Simulation summary

Cu (111), bare, reaction Ru(tmm)(CO)3 → Ru(tmm)(CO)2* + CO* (Ru(tmm)(CO)3 = tricarbonyl(trimethylenemethane)ruthenium) at a full inhibitor layer of diethyl sulfide (bound by Et2S → C4H9S* + ½ H2; 2.7 per nm²), 1.48 nm² cell, gas at 10 Pa; transition-state theory on r2SCAN+rVV10 (remark: not checked against measurements; the inhibitors move aside, over an unknown barrier; the product can fall back, so it assumes a further step that takes 1 s; the top may be a constrained point on the way into the layer; with estimated vibrations); common logarithm of the net per-site reaction rate in s⁻¹ at 150 °C, competition from other reactions ignored: -15.4; common logarithm of the net per-site reaction rate in s⁻¹ at 250 °C, competition from other reactions ignored: -15.0; common logarithm of the net per-site reaction rate in s⁻¹ at 350 °C, competition from other reactions ignored: -14.7
low-density amorphous InGaZnO4 (4.75 g/cm³), In atom (bonded to 4 O; 3.90 Å from the defect) at interstitial H (charge -1; as H on metal; nearest metals Ga at 1.6 Å, Zn at 2.1 Å, Ga at 3.2 Å, Zn at 3.4 Å and In at 3.7 Å); HSE06 on r2SCAN geometries (remark: such values missed their lab check, which had only other elements; a learned potential made the glass; usually not the lowest form at this charge); ¹¹⁵In NMR quadrupolar coupling parameter C_Q: 195 MHz
non-crystalline SiO2 with 4.1 surface OH groups per square nanometer, tricarbonyl(1,3-cyclohexadiene)ruthenium adsorbed on a full inhibitor layer of butylphosphonic acid (bound by BuPO3H2 + OH* → PC4H10O3* + H2O; 3.4 per nm²), less one molecule per cell,, 1.45 nm² cell; transition-state theory on r2SCAN+rVV10 (remark: not checked against measurements; one patch of a glass that a learned potential made; the slab has a lower form; with estimated vibrations); Arrhenius E_des for intact molecular desorption at 250 °C: 0.73 eV; log10 of the pre-exponential factor for molecular desorption in s⁻¹ at 250 °C: 18.1; log10(k_des/s⁻¹) for molecular desorption at 150 °C: 9.4; log10(k_des/s⁻¹) for molecular desorption at 250 °C: 11.1; log10(k_des/s⁻¹) for molecular desorption at 350 °C: 12.2
zinc-blende GaAs (F-43m, cubic), gallium-on-arsenic antisite, charge -1, spin 1/2, about C3v symmetry, nucleus: As with 4 Ga at 2.45 to 2.46 Å, 8.09 Å from the atom with the most spin, mean of 3 alike; PBEsol on HSE06 geometries; CQ(⁷⁵As): 2.30 MHz; local spin population from Voronoi analysis: 0.016 electrons
hydrogen-terminated silicon (100) in the 2×1 reconstruction (one H at each end of every dimer), recoil ejection of H from the surface, kick along the outward normal to the H atom, which has 1 H-Si bond to the surface and is outermost, 1.18 nm² cell at 0 K; r2SCAN molecular dynamics (remark: not checked against measurements); estimated residual outward kinetic energy of H after escape, for a recoil energy of 3.724 eV: 0.11 eV; estimated residual outward kinetic energy of H after escape, for a recoil energy of 5.21 eV: 1.64 eV
polycrystalline hcp Ru interconnect line with a 1 nm nonconducting liner, trench twice as deep as wide, 295 K, diffuse walls, grain length a third of the conductor's width; r2SCAN + a Boltzmann-Landauer line model (remark: not checked against measurements; some of the line model's inputs missed their lab checks; the functionals differ widely on the bulk resistivity; the grain boundaries' resistance may not be converged); line resistance per unit length at 12 nm trench width: 1370 Ω/μm
a shorted capacitor of polar (Pca21) Hf0.5Zr0.5O2 (111) between Ru(0001) electrodes, 6 cation planes thick, ordered alloy, hcp Ru strained to fit the film, abrupt single-domain model, polarization counted from cubic fluorite, with Ta in place of all the outermost cations and 1/2 O added for each outermost cation at its top interface, polarized away from the top interface; r2SCAN+rVV10 (remark: not checked against measurements); polarization along the film normal for the mid-film structure at zero electric field, with respect to cubic fluorite: 40.4 μC/cm²; displacement field D in the middle of the film: 43.2 μC/cm²; through-thickness strain in the middle of the film relative to bulk strained to the same in-plane lattice: 0.0 %; average out-of-plane polar off-centering of cations relative to anions in the bulk: 0.17 angstrom
gas-phase reaction MoO2(OEt)2 → MoO2(OEt) + OEt; PBE0-D3(BJ); interatomic distance from molybdenum to the oxygen atom of the leaving ligand in the reactant: 1.857 angstrom; total Wiberg-Mayer bond order to the leaving ligand: 0.87; compliance-based force constant of the bond that breaks: 407 N/m; q_Bader(LG), reactant (LG = leaving group): -0.50 e; electronic bond dissociation energy without fragment relaxation: 431 kJ mol⁻¹
MoOBr2 adsorbed on the Si-terminated Mo5Si3(110) surface; optB88-vdW//rev-vdW-DF2 (remark: the same calculation in rev-vdW-DF2 missed its lab check); adsorption energy (negative values indicate binding): -4.21 eV; ΔE_form (ref. Mo(s), HBr(g), H2O(g), H2(g)): -3.58 eV
adsorbed-state conversion of Ti(NH)Br2 into Ti(HBr)NBr on (100)-oriented TiN with nitrogen/titanium surface termination; RPBE//rev-vdW-DF2; ETS − EIS, with the adsorbed reactant as initial state: 2.95 eV
first Si-N cleavage intermediate (silicon nitride cluster model SiF3-NH2, etching species HF2⁻, aqueous), 3 further explicit waters, etchant at 1 mol/L, associative path; at this point: adduct; B3LYP-D4/C-PCM; Si–N distance to the leaving group: 1.724 angstrom
wurtzite Al0.75Sc0.25N with Zn on 12.5% of the cation sites and compensating vacancies on 4.17% of the N sites, stress-free, one quasi-random Al30Sc12Zn6N46 cell; r2SCAN+rVV10 (remark: not checked against measurements); cell length a: 3.257 angstrom; c-axis length: 4.998 angstrom